Computed values

Crystal & Case & Theory & Remark & Result \\
\hline
CHCHO* + O* → CHCO* + OH* step on the (100) surface of Rh & - & harmonic transition-state theory on rev-vdW-DF2 & this method missed its lab check on barriers & log10 k_fwd (s⁻¹ per site, unit coverages) at 200 °C -2.3; log10 k_fwd (s⁻¹ per site, unit coverages) at 300 °C 0.3; log10 k_fwd (s⁻¹ per site, unit coverages) at 400 °C 2.2; log10 of the backward rate constant in site⁻¹ s⁻¹ at 300 °C and unit coverages -2.1 \\
dissociation of adsorbed cyclo[C(CH3)(SiCl3)CHCHCHCH] into adsorbed MeCp and adsorbed SiCl3 on Si-terminated ZrSi2(021), with axes c < a < b & - & harmonic transition-state theory on r2SCAN+rVV10//rev-vdW-DF2 & the same calculation in rev-vdW-DF2 missed its lab check on barriers; further bonds break past the saddle & 200 °C forward rate constant, log10(k/s⁻¹) -2.1; 300 °C forward rate constant, log10(k/s⁻¹) 0.9; 400 °C forward rate constant, log10(k/s⁻¹) 3.0; log10 of the backward rate constant in site⁻¹ s⁻¹ at 300 °C and unit coverages -9.9; log10 of the reactive sticking coefficient at 300 °C -7.1 \\
reaction Mo((CH3)3CN)2(N(CH3)2)2* → Mo((CH3)3CN)(N(CH3)2)2* + (CH3)3CN* on Si-terminated tetragonal MoSi2(112) precovered with 4.8 Cl per nm² & 1.65 nm² cell & harmonic transition-state theory on r2SCAN+rVV10//rev-vdW-DF2 & the same calculation in rev-vdW-DF2 missed its lab check on clean surfaces' barriers; the surface itself rearranges; the layer rearranges into a higher form than its reference, and a lower one may exist; only an estimate, as no saddle converged; may be too fast, as any rise to the separated fragments isn't counted & 200 °C forward rate constant, log10(k/s⁻¹) -16.7; 300 °C forward rate constant, log10(k/s⁻¹) -11.8; 400 °C forward rate constant, log10(k/s⁻¹) -8.3; log10 of the reactive uptake coefficient at 300 °C, excluding site blocking by the layer -17.4 \\
Al(CH3)F(ads) → AlF(ads) + CH3(ads) on mixed-terminated (Al/Ru) RuAl(110) & - & harmonic transition-state theory on r2SCAN+rVV10//rev-vdW-DF2 & the same calculation in rev-vdW-DF2 missed its lab check on barriers; no saddle, as the path falls straight to the products; the slab's lower magnetic state isn't used & 200 °C forward rate constant, log10(k/s⁻¹) 12.2; 300 °C forward rate constant, log10(k/s⁻¹) 12.2; 400 °C forward rate constant, log10(k/s⁻¹) 12.2; log10 of the backward rate constant in site⁻¹ s⁻¹ at 300 °C and unit coverages 10.2 \\
reaction Ru(dmbd)(CO)3* → Ru(CH3C(CH2)C(CH2)CH2)(CO)3* + H* on Ru(10-15) precovered with 5.9 O per nm² & 1.69 nm² cell, dmbd: 2,3-dimethylbutadiene & harmonic transition-state theory on optB88-vdW//rev-vdW-DF2 & the same calculation in rev-vdW-DF2 missed its lab check on clean surfaces' barriers; the barrier may be too high, as the path starts above the reactants' lowest state; the layer rearranges into a higher form than its reference, and a lower one may exist; the search may have missed a lower arrangement of the layer; may be too fast, as any rise to the separated fragments isn't counted & 200 °C forward rate constant, log10(k/s⁻¹) 0.4; 300 °C forward rate constant, log10(k/s⁻¹) 2.5; 400 °C forward rate constant, log10(k/s⁻¹) 4.0; log10 of the reactive uptake coefficient at 300 °C, excluding site blocking by the layer 0.0 \\
reaction Al(Me-amd)I* → AlI* + Me-amd* on Al-terminated Ni2Al3(10-11) & Me-amd: N,N'-dimethylacetamidinate & harmonic transition-state theory on optB88-vdW//rev-vdW-DF2 & the same calculation in rev-vdW-DF2 missed its lab check on barriers & 200 °C forward rate constant, log10(k/s⁻¹) 5.3; 300 °C forward rate constant, log10(k/s⁻¹) 6.9; 400 °C forward rate constant, log10(k/s⁻¹) 7.9; log10 of the backward rate constant in site⁻¹ s⁻¹ at 300 °C and unit coverages 6.3 \\
the reaction Mo(CH3C(O)CHC(CH2)O)(acac)* → Mo(acac)* + CH3C(O)CHC(CH2)O* on Mo(111) & acac: acetylacetonate & harmonic transition-state theory on rev-vdW-DF2 & this method missed its lab check on barriers; close to its periodic image, so may depend on the cell's size; the barrier may be far too high, as the path may not begin at the reactant's lowest pose & 200 °C forward rate constant, log10(k/s⁻¹) 6.1; 300 °C forward rate constant, log10(k/s⁻¹) 7.4; 400 °C forward rate constant, log10(k/s⁻¹) 8.2; log10 of the backward rate constant in site⁻¹ s⁻¹ at 300 °C and unit coverages 5.1 \\
SiH2N(CH3)2(ads) → N(CH3)2(ads) + SiH2(ads) on mixed-terminated (Si/Ti) Ti5Si3(0001) & - & harmonic transition-state theory on r2SCAN+rVV10//rev-vdW-DF2 & the same calculation in rev-vdW-DF2 missed its lab check on barriers; run without spin, with rev-vdW-DF2's change with spin added; the program warned about an electronic state & 200 °C forward rate constant, log10(k/s⁻¹) -0.7; 300 °C forward rate constant, log10(k/s⁻¹) 1.8; 400 °C forward rate constant, log10(k/s⁻¹) 3.5; log10 of the backward rate constant in site⁻¹ s⁻¹ at 300 °C and unit coverages 2.3 \\
Ni(PF3)4* → Ni(PF3)3* + PF3* step on a mixed Al/Ni-terminated NiAl(110) slab carrying 4.9 co-adsorbed C2H5 per nm² & 1.64 nm² cell & harmonic transition-state theory on RPBE//rev-vdW-DF2 & no saddle was found on the path; may be too fast, as any rise to the separated fragments isn't counted; the reactant is unbound in this method, so this means little & 200 °C forward rate constant, log10(k/s⁻¹) -0.6; 300 °C forward rate constant, log10(k/s⁻¹) 2.2; 400 °C forward rate constant, log10(k/s⁻¹) 4.3 \\
dissociation of adsorbed Si3H8 into adsorbed SiH3SiHSiH3 and adsorbed H on the Si-terminated (011) surface of PtSi (b < a < c setting) precovered with 15.8 Si per nm² & 1.58 nm² cell & harmonic transition-state theory on optB88-vdW//rev-vdW-DF2 & the same calculation in rev-vdW-DF2 missed its lab check on clean surfaces' barriers; the surface itself rearranges; the search may have missed a lower arrangement of the layer & 200 °C forward rate constant, log10(k/s⁻¹) 5.8; 300 °C forward rate constant, log10(k/s⁻¹) 6.8; 400 °C forward rate constant, log10(k/s⁻¹) 7.5; log10 of the reactive sticking coefficient at 300 °C -4.1 \\
reaction ScI* → Sc* + I* on Sc/Si-terminated ScSi(010) (axes c < a < b) & - & harmonic transition-state theory on RPBE//rev-vdW-DF2 & - & 200 °C forward rate constant, log10(k/s⁻¹) 5.9; 300 °C forward rate constant, log10(k/s⁻¹) 7.0; 400 °C forward rate constant, log10(k/s⁻¹) 7.8; log10 of the backward rate constant in site⁻¹ s⁻¹ at 300 °C and unit coverages 10.2 \\
cleavage of CH3C(C)CH3* into CH3C(C)CH2* + H* on a D0₂₃ ZrAl3(110) slab terminated by Al & - & harmonic transition-state theory on optB88-vdW//rev-vdW-DF2 & the same calculation in rev-vdW-DF2 missed its lab check on barriers & 200 °C forward rate constant, log10(k/s⁻¹) 0.5; 300 °C forward rate constant, log10(k/s⁻¹) 2.6; 400 °C forward rate constant, log10(k/s⁻¹) 4.1; log10 of the backward rate constant in site⁻¹ s⁻¹ at 300 °C and unit coverages 3.9 \\